First-principles data

scandium at the symmetric [001] tilt boundary Σ13 (510) of bcc molybdenum, dopant on Mo site, 3.95 dopant atoms/nm² by r²SCAN => shortest Sc-Mo distance 3.04 Å, shortest Sc-Sc distance 3.15 Å, Bader charge of the Sc solute 1.45 e, expansion normal to the boundary, relative to the clean one 0.22 Å